First-principles data

Compound; Space group; Method; Remark; Result
TaNbAu; P4/nmm; GGA-PBEsol; -; "C33 300.6 GPa; C44 46.02 GPa; ħω_p (directional average) 4.811 eV; ħω_p,ab 4.951 eV; c-axis unscreened plasma energy 4.518 eV; orientation-averaged ρλ product 10.69 10⁻¹⁶ Ω m²"
rhombohedral Cl6 Na2 Pb1 Sr1; R3; GGA-PBEsol; -; "C33 26.30 GPa; C44 10.27 GPa; Poisson's ratio νH in the Hill approximation 0.340; longitudinal acoustic velocity (polycrystalline average) 3.163 km s⁻¹; transverse wave speed cT in a polycrystalline solid 1.559 km s⁻¹; θD from elastic constants 171.2 K"
hexagonal ordered ScSb0.5P0.5; P6_3/mmc; HSE; -; "C33 153.3 GPa; C44 74.76 GPa; Poisson's ratio νH in the Hill approximation 0.244; longitudinal acoustic velocity (polycrystalline average) 5.824 km s⁻¹; transverse wave speed cT in a polycrystalline solid 3.387 km s⁻¹; θD from elastic constants 400.2 K"
tetragonal C2 N2 Nb3 V1; P4/mmm; GGA-PBEsol; -; "C33 692.0 GPa; C44 142.8 GPa; Poisson's ratio νH in the Hill approximation 0.254; longitudinal acoustic velocity (polycrystalline average) 8.708 km s⁻¹; transverse wave speed cT in a polycrystalline solid 5.003 km s⁻¹; θD from elastic constants 760.6 K"
BaCaBiF; P4/nmm; GGA-PBEsol; -; "C33 43.51 GPa; C44 17.62 GPa; Poisson's ratio νH in the Hill approximation 0.289; longitudinal acoustic velocity (polycrystalline average) 3.114 km s⁻¹; transverse wave speed cT in a polycrystalline solid 1.696 km s⁻¹; θD from elastic constants 182.4 K"
tetragonal Ca1 Ge3 Ir1; I4mm; GGA-PBEsol; -; "C33 161.4 GPa; C44 32.52 GPa; ħω_p (directional average) 4.130 eV; ħω_p,ab 3.747 eV; c-axis unscreened plasma energy 4.806 eV; orientation-averaged ρλ product 18.95 10⁻¹⁶ Ω m²"
tetragonal Pd2 Ru1 Sc3; P4/mmm; HSE; -; "C33 167.3 GPa; C44 50.48 GPa; Poisson's ratio νH in the Hill approximation 0.326; longitudinal acoustic velocity (polycrystalline average) 5.218 km s⁻¹; transverse wave speed cT in a polycrystalline solid 2.652 km s⁻¹; θD from elastic constants 341.9 K"
tetragonal Mg3 Rh4 Ti1; P4/mmm; GGA-PBEsol; -; "C33 218.2 GPa; C44 80.90 GPa; Poisson's ratio νH in the Hill approximation 0.287; longitudinal acoustic velocity (polycrystalline average) 5.685 km s⁻¹; transverse wave speed cT in a polycrystalline solid 3.108 km s⁻¹; θD from elastic constants 423.8 K"
Mg3Y3AuSi2; P-62m; GGA-PBEsol; -; "C33 121.3 GPa; C44 74.92 GPa; Poisson's ratio νH in the Hill approximation 0.221; longitudinal acoustic velocity (polycrystalline average) 5.403 km s⁻¹; transverse wave speed cT in a polycrystalline solid 3.233 km s⁻¹; θD from elastic constants 385.4 K"
tetragonal B2 N2 Ni1 Y2 Zn1; P-4m2; GGA-PBEsol; -; "C33 387.3 GPa; C44 105.1 GPa; Poisson's ratio νH in the Hill approximation 0.251; longitudinal acoustic velocity (polycrystalline average) 7.086 km s⁻¹; transverse wave speed cT in a polycrystalline solid 4.084 km s⁻¹; θD from elastic constants 597.2 K"
hexagonal Al1 In1 O3; P6_3/mmc; DFT-LDA; -; "C33 342.1 GPa; C44 120.7 GPa; Poisson's ratio νH in the Hill approximation 0.304; longitudinal acoustic velocity (polycrystalline average) 7.572 km s⁻¹; transverse wave speed cT in a polycrystalline solid 4.020 km s⁻¹; θD from elastic constants 609.0 K"
tetragonal Hf5 W1; P4/mmm; HSE; -; "C33 129.7 GPa; C44 63.47 GPa; Poisson's ratio νH in the Hill approximation 0.306; longitudinal acoustic velocity (polycrystalline average) 3.574 km s⁻¹; transverse wave speed cT in a polycrystalline solid 1.889 km s⁻¹; θD from elastic constants 225.9 K"
trigonal Ga2 Pt2 Zn1; P-3m1; HSE; -; "C33 267.8 GPa; C44 47.77 GPa; Poisson's ratio νH in the Hill approximation 0.349; longitudinal acoustic velocity (polycrystalline average) 4.221 km s⁻¹; transverse wave speed cT in a polycrystalline solid 2.035 km s⁻¹; θD from elastic constants 268.7 K"
tetragonal Ca2 In1 Sn1; P4/mmm; HSE; -; "C33 82.48 GPa; C44 32.96 GPa; Poisson's ratio νH in the Hill approximation 0.199; longitudinal acoustic velocity (polycrystalline average) 4.051 km s⁻¹; transverse wave speed cT in a polycrystalline solid 2.484 km s⁻¹; θD from elastic constants 269.1 K"
MnFe2Pt; I4/mmm; r²SCAN; not the ground state; "C33 243.4 GPa; C44 74.03 GPa; largest local magnetic moment (spin contribution) 3.692 μB"
InB3P2Sb2; P-4m2; HSE; -; "C33 209.3 GPa; C44 89.46 GPa; Poisson's ratio νH in the Hill approximation 0.203; empirical Vickers hardness estimate 11.76 GPa; longitudinal acoustic velocity (polycrystalline average) 6.302 km s⁻¹; transverse wave speed cT in a polycrystalline solid 3.848 km s⁻¹"